DFT results

r²SCAN run on InGaZnO4 (amorphous, low density, 5.53 g/cm³), Zn atom (bonded to 5 O at 1.88 to 2.47 Å), undefected host, quenched structure no. 3 (remark: such values missed their lab check; a learned potential made the glass) finished: quadrupole coupling C_Q of ⁶⁷Zn = 21.3 MHz, field-gradient asymmetry η = 0.63
LAK on r2SCAN geometries run on amorphous In-Ga-Zn oxide (In:Ga:Zn = 1:1:4), Zn atom (bonded to 4 O at 1.94 to 2.11 Å), defect-free, quenched sample 2 (remark: such values missed their lab check; a learned potential made the glass) finished: quadrupole coupling C_Q of ⁶⁷Zn = -21.8 MHz
LAK on r2SCAN geometries run on amorphous indium gallium zinc oxide with an atomic ratio of In:Ga:Zn = 5:1:6, Zn atom (bonded to 4 O; 3.75 Å from the defect) at an O vacancy (charge +2; the missing O was bonded to 1 In and 3 Zn; nearest metals Zn at 1.8 Å, Zn at 2.4 Å, Zn at 2.5 Å, Zn at 2.9 Å and In at 3.2 Å) (remark: such values missed their lab check; a learned potential made the glass) finished: quadrupole coupling C_Q of ⁶⁷Zn = 13.3 MHz
r²SCAN run on amorphous In-Zn oxide (In:Zn = 1:3), Zn atom (bonded to 4 O; 3.46 Å from the defect) at an O vacancy holding two H (charge +2; as one H on metal and a hydroxyl; the missing O was bonded to 2 In and 2 Zn; nearest metals Zn at 1.8 Å, Zn at 2.3 Å, In at 2.5 Å, In at 2.6 Å and Zn at 2.8 Å) (remark: such values missed their lab check; a learned potential made the glass) finished: quadrupole coupling C_Q of ⁶⁷Zn = 18.5 MHz, field-gradient asymmetry η = 0.29
HSE06 on r2SCAN geometries run on amorphous indium gallium zinc oxide with an atomic ratio of In:Ga:Zn = 1:3:6, Zn atom (bonded to 5 O at 1.96 to 2.35 Å), undefected host, quenched structure no. 3 (remark: such values missed their lab check; a learned potential made the glass) finished: quadrupole coupling C_Q of ⁶⁷Zn = 34.7 MHz
r²SCAN run on amorphous ternary oxide containing indium and zinc in a mole ratio of 1 to 5, Zn atom (bonded to 3 O and 1 H; to 4 O without the defect; 1.98 Å from the defect) at an O vacancy holding two H (charge +2; as one H on metal and a hydroxyl; the missing O was bonded to 1 In and 3 Zn; nearest metals Zn at 1.9 Å, Zn at 2.2 Å, In at 2.3 Å, Zn at 2.8 Å and Zn at 3.1 Å) (remark: such values missed their lab check; a learned potential made the glass) finished: quadrupole coupling C_Q of ⁶⁷Zn = 36.9 MHz, field-gradient asymmetry η = 0.76
r²SCAN run on amorphous indium gallium zinc oxide with an atomic ratio of In:Ga:Zn = 2:1:2, Zn atom (bonded to 6 O at 2.00 to 2.49 Å), undefected host, quenched structure no. 3 (remark: such values missed their lab check; a learned potential made the glass) finished: quadrupole coupling C_Q of ⁶⁷Zn = 13.9 MHz, field-gradient asymmetry η = 0.85